Rb3CuTiSe4 [P2/c]
functional: r²SCAN
calculated energy gap: 1.76 eV

Tl4V2O7 [P-3m1]
functional: r²SCAN
formation enthalpy: -1.87 eV per atom

Ge2TeI2 [P-3m1]
functional: r2SCAN+rVV10
formation energy ΔEcp relative to the most competing phases: 25 meV/atom

Cs2TeSeS [P21]
functional: r2SCAN+rVV10
volumetric mass density: 4.52 g/cm^3
formation energy ΔEcp relative to the most competing phases: 3 meV/atom
cohesive energy (E_coh): 3.01 eV per atom